Calculated properties

| Compound | Space group | Theory | Formation energy referenced to the I-4 phases of AgZnVO4 and AgZnVS4 [meV per atom] |
|---|---|---|---|
| triclinic AgZnVSO3 | P1 | PBEsol+U | -28.53 |